DFT results

alpha-Al2O3 in R-3c, #167, substitutional cadmium on the aluminum site, charge +1, spin 1, about C3 symmetry, nucleus: Al with 6 O at 1.82 to 1.96 Å, 1.9 Å from the atom with the most spin, mean of 3 alike; PBEsol on HSE06 geometries (remark: the isotropic part lacks core polarization); isotropic ²⁷Al hyperfine coupling a: -5.25 MHz; axial ²⁷Al hyperfine coupling b (A∥ = a + 2b): -0.27 MHz
wurtzite AlN in P63mc, Ga on Al's site next to a vacancy of N, charge +2, spin 1/2, about Cs symmetry, nucleus: Al with 3 N at 1.82 Å, 3.63 Å from the atom with the most spin; PBEsol on HSE06 geometries (remark: the isotropic part lacks core polarization); isotropic ²⁷Al hyperfine coupling a: -1.93 MHz; axial ²⁷Al hyperfine coupling b (A∥ = a + 2b): 2.28 MHz